Task: estimate the B3LYP-D4/C-PCM with no outer waters result for [CrO2(O2)(H2O)](aq) (roughly trigonal bipyramidal, singlet, ligand bound by 2 O; ligand, in any protonation state: peroxide).
Answer: d_min(Cr–O_ligand) 1.793 Å, longest bond length from Cr to the ligand's O 1.843 Å, d(Cr–O_oxo) 1.573 Å and distance between chromium and the coordinated water oxygen 1.987 Å